Computed values

monoclinic gallium(III) sulfide, substitutional Ta impurity at the Ga site (site 2 of 2), 1 of 12 replaced; WC (remark: doubtful: it includes the strain energy of another functional's geometry); substitution energy E_sub 1.56 eV
monoclinic CaGe2O5, substitutional Ir impurity at the Ca site, 1 of 4 replaced; DFT-PBEsol; substitution energy E_sub 9.13 eV
Al6Ru (Cmcm), substitutional Pb impurity at the Al site (site 3 of 3), 1 of 24 replaced; DFT-HSE06 (remark: doubtful: it includes the strain energy of another functional's geometry); substitution energy E_sub 1.99 eV
Ga3In3P2As4 (P1), substitutional Se impurity at the As site (site 3 of 4), 1 of 8 replaced; r²SCAN+D3(BJ) (remark: doubtful); substitution energy E_sub 0.06 eV
alpha-gallium oxide, substitutional Nb impurity at the Ga site, 1 of 16 replaced; rev-vdW-DF2 (remark: doubtful: it includes the strain energy of another functional's geometry); substitution energy E_sub 0.79 eV
MoW4Nb (C2/m), substitutional Zr impurity at the W site (next to 2 Mo, 1 Nb and 5 W), 1 of 24 replaced; DFT-HSE06; substitution energy E_sub 0.53 eV
AlLa3O (Pm-3m), substitutional S impurity at the O site, 1 of 8 replaced; OFR2 (remark: doubtful: it includes the strain energy of another functional's geometry); substitution energy E_sub 3.31 eV
MnTiVSe4 (P1), Ru substituting for Ti, 1 in 4; DFT-HSE06; substitution energy E_sub 2.55 eV